First-principles data

PBE run on trigonal In₂AlP₂As in P3m1 finished: mean atomic volume = 25.4 Å3/atom